First-principles data

Crystal & Case & Theory & Remark & Q$_{perm}$ per atom, from diamond [eV] & Diffusion activation energy E$_{D}$ [eV] \\
\hline
one carbon atom introduced into the amorphous Ir$_{45}$Ta$_{55}$ structure & in one cell, at the highest saddle of the easiest endless path, with nearby atoms Ta 2.05, Ir 2.06, Ta 2.08, Ta 2.16 Å away, without zero-point energy & DFT (r2SCAN) & not checked against measurements; for H in metallic glasses such barriers are mostly above the measured ones; a learned potential made the glass & 1.59 & 3.39 \\